Q: What does r²SCAN on r²SCAN+rVV10 geometries give for an unsupported (101) nanosheet comprising 6 cationic layers of t-Hf0.5Zr0.5O2 (P42/nmc) (indexed on a 3.6 × 3.6 × 5.2 Å cell, Hf and Zr in alternate planes, with 2 H2O taken up on each face, doped with 1 Ti for Hf per 45 Å² cell, dopants in the outermost cation layer at the face with the higher vacuum level before doping) (remark: not checked against measurements; sensitive to the arrangement of H)?
A: The change on doping in the vacuum-level step (face with the higher vacuum level before doping minus face with the lower vacuum level before doping) is -0.10 eV.

Task: estimate the LDA on r²SCAN+rVV10 geometries result for an unsupported (101) nanosheet comprising 6 cationic layers of t-HfO2 (P42/nmc) (indexed on a 3.6 × 3.6 × 5.2 Å cell, with 2 H2O taken up on each face, doped with 2 N for O and 1 O vacancy per 45 Å² cell, dopants in the middle layers) (remark: not checked against measurements; sensitive to the arrangement of H; its sign can depend on which middle layer the dopants took).
Answer: change on doping in the vacuum-level step (face with the higher vacuum level before doping minus face with the lower vacuum level before doping) 0.44 eV

Task: estimate the r²SCAN+rVV10 result for an isolated slab with 6 metal-atom layers built from bulk ferroelectric Pca21 Hf0.5Zr0.5O2 in the (001) orientation (c as polar axis, alternating Hf and Zr planes, 1×2 cell, positive face terminated by 2 OH⁻ and negative face by 2 H⁺, 1 Ba for Hf with 1 O vacancy per cell of 53 Å², dopants in the mid-slab layers) (remark: not checked against measurements; includes a rearrangement of a face; sensitive to the arrangement of H; its sign can depend on which middle layer the dopants took).
Answer: change on doping in the vacuum-level step (polarization's positive face minus polarization's negative face) -0.41 eV

Q: What does LDA on r²SCAN+rVV10 geometries give for an isolated AlN(0001) slab of 7 cation planes built from the P6_3mc wurtzite phase (2×2 lateral cell, 3 adsorbed OH⁻ on the positive polar face and 3 H⁺ on the negative one, 1 Lu on Al sites per 33 Å² in the central layers of the film) (remark: not checked against measurements; sensitive to the arrangement of H; its sign can depend on which middle layer the dopants took)?
A: The change on doping in the vacuum-level step (polarization's positive face minus polarization's negative face) is -0.13 eV.

Q: What does LDA on r²SCAN+rVV10 geometries give for a free-standing (111) film of 6 cation layers cut from polar orthorhombic (Pca21) Hf0.5Zr0.5O2 (polar axis c, Hf and Zr in alternate planes, with 1 × (OH⁻ added on the positive face and H⁺ added on the negative face), doped with 2 Gd for Hf and 1 O vacancy per 45 Å² cell, dopants in the middle layers) (remark: not checked against measurements; the doped film is only metastable; sensitive to the arrangement of H; its sign can depend on which middle layer the dopants took)?
A: The change on doping in the vacuum-level step (polarization's positive face minus polarization's negative face) is 0.36 eV.

Task: estimate the r²SCAN+rVV10 result for an isolated AlN(0001) slab of 7 cation planes built from the P6_3mc wurtzite phase (2×2 slab, 3 OH⁻ on the positive face and 3 H⁺ on the negative face, 1 Ga on the Al sublattice per 33 Å² cell, in the outermost cation layer next to the H⁺-covered face) (remark: not checked against measurements; sensitive to the arrangement of H).
Answer: change on doping in the vacuum-level step (polarization's positive face minus polarization's negative face) -0.03 eV

Q: What does LDA on r²SCAN+rVV10 geometries give for an isolated slab with 6 metal-atom layers built from bulk ferroelectric Pca21 ZrO2 in the (111) orientation (polar direction c, 1×2 lateral cell, positive face capped with 2 OH⁻ and negative face with 2 H⁺, 2 Y atoms on the Zr sublattice and 1 vacant O site per 92 Å² cell, dopants confined to the outermost cation layer of the negative-polarity face) (remark: not checked against measurements; includes a lasting rearrangement of the host; sensitive to the arrangement of H)?
A: The change on doping in the vacuum-level step (polarization's positive face minus polarization's negative face) is 0.40 eV.

Q: What does LDA on r²SCAN+rVV10 geometries give for an isolated slab with 6 metal-atom layers built from bulk ferroelectric Pca21 ZrO2 in the (111) orientation (polar axis c, with 1 × (OH⁻ added on the positive face and H⁺ added on the negative face), doped with 2 N for O and 1 O vacancy per 46 Å² cell, dopants in the outermost cation layer at the polarization's negative face) (remark: not checked against measurements; includes a lasting rearrangement of the host; sensitive to the arrangement of H)?
A: The change on doping in the vacuum-level step (polarization's positive face minus polarization's negative face) is -0.20 eV.

Q: What does LDA on r²SCAN+rVV10 geometries give for a free-standing (001) film of 6 cation layers cut from polar orthorhombic (Pca21) ZrO2 (polar axis c, 1×2 cell, with 2 × (OH⁻ added on the positive face and H⁺ added on the negative face), doped with 1 Hf for Zr per 53 Å² cell, dopants in the outermost cation layer at the polarization's positive face) (remark: not checked against measurements; sensitive to the arrangement of H)?
A: The change on doping in the vacuum-level step (polarization's positive face minus polarization's negative face) is 0.05 eV.

Task: estimate the r²SCAN+rVV10 result for an isolated slab with 6 metal-atom layers built from bulk P21/c Hf0.5Zr0.5O2 in the (-111) orientation (Hf and Zr in alternate planes, with 2 H2O taken up on each face, doped with 1 Ge for Hf per 44 Å² cell, dopants in the outermost cation layer at the face with the higher vacuum level before doping) (remark: not checked against measurements; includes a lasting rearrangement of the host; sensitive to the arrangement of H).
Answer: change on doping in the vacuum-level step (face with the higher vacuum level before doping minus face with the lower vacuum level before doping) -0.43 eV

Task: estimate the PBEsol on r²SCAN+rVV10 geometries result for an unsupported (101) nanosheet comprising 6 cationic layers of t-HfO2 (P42/nmc) (indexed on a 3.6 × 3.6 × 5.2 Å cell, with 2 H2O taken up on each face, doped with 2 Gd for Hf and 1 O vacancy per 45 Å² cell, dopants in the outermost cation layer at the face with the lower vacuum level before doping) (remark: not checked against measurements; includes the doped film's leaving its phase; sensitive to the arrangement of H).
Answer: change on doping in the vacuum-level step (face with the higher vacuum level before doping minus face with the lower vacuum level before doping) 2.93 eV

Task: estimate the r²SCAN on r²SCAN+rVV10 geometries result for a free-standing (111) film of 6 cation layers cut from polar orthorhombic (Pca21) ZrO2 (polar axis c, with 1 × (OH⁻ added on the positive face and H⁺ added on the negative face), doped with 2 La for Zr and 1 O vacancy per 46 Å² cell, dopants in the outermost cation layer at the polarization's positive face) (remark: not checked against measurements; sensitive to the arrangement of H).
Answer: change on doping in the vacuum-level step (polarization's positive face minus polarization's negative face) -1.22 eV